1. a-InGaZnO4 with 6.9 surface OH sites per nm², band of the Ga-O stretch of OH bonded to Ga (mixed with the Sn-O stretch of O bonded to Ga, In and Sn; Ga-O stretch of O bonded to Ga, In and Sn; 2 modes per cell) at the reacting site after the step O-SnMe3* + H2O → O-SnMe2(OH)* + CH4 (earlier: SnMe4 binds at O-H and loses Me as CH4), simulation cell of 1.2 nm²: r2SCAN+rVV10 (remark: not checked against measurements; one small patch, and a learned potential made the glass; the product may have lower forms) infrared intensity (per cell, field normal to the surface) 92 km/mol
2. α-cristobalite SiO2 (101) slab, NH2 coverage 4.9 nm⁻², etch step (*O)3Si(NH2) + H2O(g) → (*O)2Si(NH2)(OH) + *OH (H2O breaking the Si-O back bond), in-plane cell area of 1.63 nm²: HSE06-D3(BJ)//r2SCAN+rVV10 with a CCSD(T) cluster correction (remark: not checked against measurements; the surface is metastable, as it has a lower form) adsorption energy before reaction (negative if bound) -0.46 eV, reaction energy (from the separated reactants to the product) 0.04 eV
3. ScF3(100) surface at a six-coordinate site, reaction Sc(NMe2)* + 2 F* → Sc vacancy + ScF2(NMe2)(g) at a top Sc atom (originally bonded to 6 F), cell area 1.62 nm²: rev-vdW-DF2//r2SCAN+rVV10 (remark: not checked against measurements; includes a rearrangement of the surface; the vacancy's form may be peculiar to r2SCAN+rVV10) desorption energy of the etch product 4.35 eV
4. the reaction Cu(Me-amd)* → Cu(CH3NC(CH3)NCH2)* + H* on Al-terminated θ-CuAl2(001) precovered with 6.8 CH3 per nm², 1.46 nm² cell, Me-amd: N,N'-dimethylacetamidinate: r2SCAN+rVV10//rev-vdW-DF2 (remark: the same calculation in rev-vdW-DF2 missed its lab check on clean surfaces' barriers; the surface itself rearranges; the layer rearranges into a higher form than its reference, and a lower one may exist) activation barrier from the adsorbed reactant 1.96 eV, energy of the transition state relative to the gas-phase reactant -2.34 eV, energy of the transition state less that on the clean surface, both relative to the gas 1.93 eV